First-principles data

Q: What does rev-vdW-DF2//r²SCAN+rVV10 give for the reaction C4H9S* → C4H8 + SH* at a full inhibitor layer of butanethiol (bound by BuSH → C4H9S* + ½ H2; 5.9 per nm²) on clean (110) surface of molybdenum (surface cell area 1.54 nm²) (remark: r2SCAN+rVV10 missed its lab check on layers' densities and losses)?
A: The reaction energy (to the adsorbed products) is 1.06 eV, the reaction energy (to the separated products) is 1.43 eV and the desorption energy of the gaseous product is 0.37 eV.

Q: What does RPBE//rev-vdW-DF2 give for the reaction Al(N(CH3)2)F2* → AlF2* + N(CH3)2* on Al-terminated Al3Ta(110) (remark: this method puts whole depositions too far uphill)?
A: The reaction energy (each species adsorbed separately) is 0.65 eV.

Task: estimate the r²SCAN+rVV10//rev-vdW-DF2 result for the reaction Ru(cyclo[CCHCHCHCH])(Cp)* → Ru(Cp)* + cyclo[CCHCHCHCH]* on Ru(10-15) (remark: this method puts whole depositions too far uphill).
Answer: reaction energy (each species adsorbed separately) -1.16 eV

Q: What does optB88-vdW//r²SCAN+rVV10 give for the reaction BuNH2* → BuNH2 at a full inhibitor layer of butylamine (bound by BuNH2 + OH* → C4H10N* + H2O; 3.6 per nm²) on amorphous Al₂O₃ with 7.2 OH/nm² (surface cell area 1.11 nm²) (remark: r2SCAN+rVV10 missed its lab check on layers' densities and losses; one patch of a glass that a learned potential made; the gaseous product is hardly bound there; the slab has a lower form)?
A: The reaction energy (to the adsorbed products) is 1.05 eV.

Task: estimate the optB88-vdW//rev-vdW-DF2 result for the elementary step Al(N(CH₃)₂)2Cl* → Al(N(CH₃)₂)2* + Cl* on the Al termination of θ-CuAl₂(001) (remark: this method puts whole depositions too far uphill).
Answer: reaction energy (each species adsorbed separately) 0.42 eV

Task: estimate the optB88-vdW//r²SCAN+rVV10 result for the reaction OMe* + SiMe3(NMe2) → NMe2* + SiMe3(OMe) (SiMe3(NMe2) = (dimethylamino)trimethylsilane) on alpha-cristobalite SiO₂(101) with 4.9 surface OCH₃ sites/nm² (surface cell area 1.63 nm²) (remark: not checked against measurements).
Answer: reaction energy (from the separated reactants to the adsorbed products) -0.57 eV, reaction energy (from the separated reactants to the separated products) 0.02 eV and desorption energy of the gaseous product 0.59 eV

Q: What does rev-vdW-DF2 give for HCN* → CN* + H* on Rh(211) (remark: not checked against measurements)?
A: The reaction energy (each species adsorbed separately) is -0.35 eV.

Task: estimate the rev-vdW-DF2 result for the reaction CHCHCH* → CHCHC* + H* on Al-terminated RuAl(100) (remark: not checked against measurements).
Answer: reaction energy (each species adsorbed separately) 0.81 eV

Q: What does RPBE//rev-vdW-DF2 give for Al–ligand bond scission in adsorbed Al(N(CH₃)₂)3Cl yielding surface-bound Al(N(CH₃)₂)2Cl and N(CH₃)₂ fragments on Al/Ir-terminated IrAl(110) (remark: this method puts whole depositions too far uphill)?
A: The reaction energy (each species adsorbed separately) is -0.84 eV.

Task: estimate the RPBE//rev-vdW-DF2 result for the reaction C2H5* → C2H4* + H* on Si-terminated ZrSi2(021) (axes c < a < b) (remark: not checked against measurements).
Answer: reaction energy (each species adsorbed separately) 0.47 eV

Task: estimate the RPBE//rev-vdW-DF2 result for the reaction Mo((CH3)3CN)2(N(CH3)2)2* → Mo(CH3C(CH2)(CH3)N)((CH3)3CN)(N(CH3)2)2* + H* on Si-terminated tetragonal MoSi2(112) (remark: this method puts whole depositions too far uphill).
Answer: reaction energy (each species adsorbed separately) -0.62 eV

Q: What does optB88-vdW//rev-vdW-DF2 give for CHCHCHC* → CCHCHC* + H* on Ir(211) (remark: not checked against measurements)?
A: The reaction energy (each species adsorbed separately) is 0.02 eV.